First-principles data

CaHfO<sub>3</sub> (calcium hafnate) (R-3), (11-20) surface, 8.3 Å thick by AM05 → E<sub>vac</sub> − E<sub>VBM</sub> 5.81 eV
Al (aluminum) (I4/mmm), substitutional gold atom, 1 out of 36 by r²SCAN → substitutional energy -0.45 eV